{"compound": "C15 TaCo2", "method": "PBEsol", "net magnetic moment μ [μB/atom]": 0.20}
{"compound": "brown phase BaNd2CuO5", "method": "r2SCANh", "remark": "4f moments left out", "net magnetic moment μ [μB/atom]": 0.11}
{"compound": "Mn-Ni compound MnNi", "space_group": "P4/mmm, tetragonal", "method": "r2SCANh", "net magnetic moment μ [μB/atom]": 2.50}
{"compound": "siderite (FeCO3)", "method": "r2SCAN+D3", "remark": "D3 may have made this false; in its own antiferromagnetic order", "net magnetic moment μ [μB/atom]": 0.00}
{"compound": "UN", "space_group": "Fm-3m", "method": "PBE", "net magnetic moment μ [μB/atom]": 0.65}
{"compound": "C2 Ge1 Ti3", "space_group": "P63/mmc, hexagonal", "method": "LDA", "net magnetic moment μ [μB/atom]": 0.00}
{"compound": "Ru2MnGe", "space_group": "Fm-3m", "method": "optB88-vdW", "remark": "in its own antiferromagnetic order", "net magnetic moment μ [μB/atom]": 0.00}
{"compound": "perovskite KCuF3", "space_group": "I4/mcm", "method": "SCAN", "remark": "in its own antiferromagnetic order", "net magnetic moment μ [μB/atom]": 0.00}
{"compound": "iron germanide Fe2Ge3", "space_group": "P-4c2, tetragonal", "method": "r2SCAN+D3", "net magnetic moment μ [μB/atom]": 0.00}
{"compound": "C14 Laves phase TiCr2", "method": "LDA", "net magnetic moment μ [μB/atom]": 0.00}
{"compound": "cesium manganese bromide CsMnBr3", "space_group": "P63/mmc, hexagonal", "method": "r2SCAN+D4", "remark": "in its own antiferromagnetic order", "net magnetic moment μ [μB/atom]": 0.00}
{"compound": "B1 Fe2 O12 P3", "space_group": "P63/m, hexagonal", "method": "r²SCAN", "remark": "in its own antiferromagnetic order", "net magnetic moment μ [μB/atom]": 0.00}
{"compound": "Ti3SiC2", "space_group": "P63/mmc", "method": "revPBE+D3", "net magnetic moment μ [μB/atom]": 0.00}
{"compound": "MgZn2-type ScOs2", "method": "PBE0", "net magnetic moment μ [μB/atom]": 0.24}
{"compound": "filled skutterudite PrFe4P12", "method": "PBE", "remark": "4f moments left out", "net magnetic moment μ [μB/atom]": 0.00}
{"compound": "chalcocyanite (CuSO4)", "method": "PBE0", "remark": "in its own antiferromagnetic order", "net magnetic moment μ [μB/atom]": 0.00}
{"compound": "spinel NiCr2O4", "space_group": "Fd-3m, cubic", "experiment": "saturation moment per atom 0.0457 μB (spinel)", "method": "r2SCAN+D3", "remark": "D3 may have made this false; in its own antiferromagnetic order", "net magnetic moment μ [μB/atom]": 0.00}
{"compound": "iron molybdenum oxide Fe2Mo3O8", "space_group": "P63mc, hexagonal", "method": "r2SCAN0", "remark": "in its own antiferromagnetic order", "net magnetic moment μ [μB/atom]": 0.00}
{"compound": "Sc2Co", "space_group": "I4/mcm", "method": "rev-vdW-DF2", "net magnetic moment μ [μB/atom]": 0.00}
{"compound": "CuAl2O4", "space_group": "Fd-3m", "method": "LAK", "net magnetic moment μ [μB/atom]": 0.14}
{"compound": "D8m V5Si3", "method": "SCAN", "remark": "in its own antiferromagnetic order", "net magnetic moment μ [μB/atom]": 0.00}
{"compound": "Th3P4-type La3S4", "method": "optB88-vdW", "net magnetic moment μ [μB/atom]": 0.00}
{"compound": "LiEuPSe4", "space_group": "Ama2", "method": "revPBE+D3", "remark": "in its own antiferromagnetic order", "net magnetic moment μ [μB/atom]": 0.00}
{"compound": "TmPt2", "space_group": "Fd-3m", "method": "vdW-DF-cx", "remark": "4f moments left out", "net magnetic moment μ [μB/atom]": 0.00}